DFT results

the Sc-Zr-Pt-Cu compound ScZrPtCu [F-43m] was studied in r2SCAN, where its mean Bader basin volume (Sc) equals 10.6 Å³, its mean Bader basin volume (Zr) equals 14.3 Å³, its mean Bader basin volume (Pt) equals 27.8 Å³ and its mean Bader basin volume (Cu) equals 18.2 Å³.
Within r²SCAN+U, Na2Co(CO3)(SO4) [P21] is found to have a mean Bader basin volume (Na) of 8.8 Å³, a mean Bader basin volume (Co) of 9.8 Å³, a mean Bader basin volume (C) of 3.5 Å³, a mean Bader basin volume (S) of 3.5 Å³ and a mean Bader basin volume (O) of 16.4 Å³.
Within r²SCAN+U, MgMn2F6 (magnesium manganese fluoride) [P42/mnm] is found to have a mean Bader basin volume (Mg) of 4.5 Å³, a mean Bader basin volume (Mn) of 10.1 Å³ and a mean Bader basin volume (F) of 14.5 Å³.
the V-Rh-In compound V4Rh5In [P4/mmm] was studied in r2SCAN, where its mean Bader basin volume (V) equals 9.8 Å³, its mean Bader basin volume (Rh) equals 17.6 Å³ and its mean Bader basin volume (In) equals 15.3 Å³.